DFT results

Task: estimate the r²SCAN-D4//ωB97X-D3(BJ) result for the gas-phase dissociation RuCpMe(CO) → RuCpMe + CO (remark: not checked against measurements).
Answer: bond dissociation energy D_0 2.29 eV

Q: What does RPBE//r²SCAN+rVV10 give for the reaction MeSH → CH3S* + H* (by C-H scission, with the H going to the surface's N; MeSH = methanethiol) on clean TiN(100) surface (surface cell area 1.16 nm²) (remark: r2SCAN+rVV10 missed its lab check on barriers)?
A: The surface reaction barrier starting from the adsorbed state is 1.44 eV and the TS energy relative to separated reactants is 1.40 eV.

Q: What does r2SCAN meta-GGA give for a molecule of O₂ occupying an interstice of the amorphous Ga₂O₃ network (site by a void, relaxed structure for q = 0: triplet O₂, zero metal coordination on each O) (remark: a learned potential made the glass; not checked against measurements, and a related check on crystals missed; one site in one model)?
A: The U_eff is -0.47 eV.

Task: estimate the RPBE on rescaled r²SCAN geometries result for an unsupported Ø 0.83 nm nanowire with [110] axial orientation, made of Nb (Im3̄m) (14 atoms per period) (remark: this method missed its lab check on elements' work functions).
Answer: WF 3.30 eV

Q: What does r²SCAN+rVV10 give for the reaction Si-H* + BuSH → Si-SBu* + H2 (BuSH = butanethiol) on alpha-cristobalite SiO₂(101) with 4.9 surface Si-H sites/nm² (surface cell area 1.63 nm²)?
A: The H-H separation at the saddle point (bond formed in the reaction) is 1.14 Å, the S–Si separation at the saddle point for the bond that forms is 2.44 Å, the Si–H separation at the saddle point for the bond that breaks is 1.67 Å, the S–H separation at the saddle point for the bond that breaks is 1.52 Å, the lower limit of the transition-state imaginary frequency is 1038 cm^-1 and the zero-point energy correction to the transition-state energy relative to the separated reactants is -0.05 eV.

Task: estimate the r2SCAN meta-GGA result for a freestanding (100) thin film (t = 1.02 nm) of RuSi (Pm3̄m) (conduction along [010] at 300 K, 7 layers of atoms, each face ending in silicon) (remark: not checked against measurements; magnetic here, unlike the bulk, perhaps spuriously; functionals differ widely on its moments).
Answer: ballistic Landauer conductance per width 7.02 G₀/nm, ballistic conductance per unit cross-sectional area 0.533 ×10¹⁵ S/m², conductance per unit cross section relative to bulk in the ballistic limit 1.23, ratio of electrical conductivity to that of the bulk for a common constant relaxation time 0.696 and majority-spin fraction of the ballistic conductance 46 %

Task: estimate the HSE06 (partly with r²SCAN force constants) + T-matrix and Boltzmann transport result for H_O in α-BeO (direction-averaged, defect charge +1, carrier-phonon scattering not included) (remark: the same calculation in r2SCAN missed its lab check on dopants that give free carriers; the defect's scattering is probably a little low).
Answer: 300 K lattice thermal conductivity at a defect density of 1E17 cm-3 382 W m-1 K-1, lattice component of the thermal conductivity at room temperature with 1 × 10¹⁸ defects per cm³ 378 W m-1 K-1, phonon thermal conductivity at room temperature and a defect density of 1 × 10¹⁹ cm⁻³ 344 W m-1 K-1, κ_ph (T = 300 K, N_def = 1 × 10²⁰ cm⁻³) 204 W m-1 K-1 and lattice thermal conductivity (LTC) with 1 × 10^21 defects/cm^3 at room temperature 74.9 W m-1 K-1

Q: What does ωB97M-V//ωB97X-D3(BJ) give for the product complex of the gas-phase ligand exchange CrO2Cl2 + Al(CH3)3 → CrO2(CH3)Cl + Al(CH3)2Cl (singlet) (remark: not checked against measurements)?
A: The enthalpy at 298 K with respect to the infinitely separated reactants is -161.1 kJ/mol.